Computed values

- reduced-density amorphous InGaZnO$_4$ (ρ = 5.53 g cm⁻³), O atom (bonded to 1 In and 2 Ga; 2.21 Å from the defect) at interstitial H (charge +1; as a hydroxyl; nearest metals Ga at 2.3 Å, Zn at 2.6 Å, Zn at 2.7 Å, Ga at 2.9 Å and In at 3.1 Å): LAK on r²SCAN geometries (remark: such values missed their lab check; a learned potential made the glass) NQCC C_Q for ¹⁷O 4.60 MHz